DFT (r2SCAN) gives monoclinic Ca5(BO3)3F (Cm) a density of 2.91 g/cm³, an energy above competing phases of 4 meV/atom and a cohesive energy of 6.31 eV/atom. DD-RSH-CAM with spin-orbit coupling predicts that tetragonal ZnIn2SnP4 (I-4) has a theoretical excess of the least direct gap over the band gap by DD-RSH-CAM of 0.00 eV. DFT (r2SCAN) predicts that cubic Hf2TcCo (Fm-3m) has a volume of 16.4 Å³ per atom. DFT (r2SCAN) predicts that Pr3Au3Bi4 (I-43d) has a density of 11.19 g/cm³ and an energy above competing phases of -54 meV/atom. DFT (r2SCAN) gives Li4CdO3 (R-3m) a bulk modulus of 102 GPa. DFT (r2SCAN) gives a (10-16)-oriented trigonal Fe7Co2 surface (P-3m1) a surface energy of 2.79 J/m². DFT (r2SCAN) predicts that a (102)-oriented orthorhombic LiLaNi surface (Pnma) (without spin polarization) has a surface energy of 0.75 J/m². DFT (r2SCAN) gives rhombohedral Ba6Re2ON6 (R-3) a volume of 22.2 Å³ per atom. DD-r²SCANH with spin-orbit coupling predicts that Sc4Ga2O9 (P21/c) has a theoretical band gap of 6.55 eV. r²SCAN+rVV10 predicts that tetragonal BeZnSi2P4 (I-4) has a shear modulus of 67 GPa and a Young's modulus of 164 GPa. r²SCAN+rVV10 gives the (100) surface of orthorhombic ZnSnN2 (Pna21) a surface energy of 1.86 J/m². DFT (r2SCAN) gives rhombohedral Ca3In(BO3)3 (R-3) an energy of formation of -2.85 eV per atom. r²SCAN+rVV10 gives tetragonal AgGa2AsSe2 (I-4m2) an energy of formation of -0.47 eV per atom. DFT (r2SCAN) predicts that cubic PtSbS (P213) has a volume of 20.3 Å³ per atom. the RPA on formation and cohesion (on r²SCAN's orbitals) predicts that tetragonal La2Cu6P5 (I4/mmm) has a formation energy by the RPA of -0.576 eV per atom. r²SCAN+rVV10 gives K2Sr3I8 (C2/m) a net moment of 0.00 μB per atom.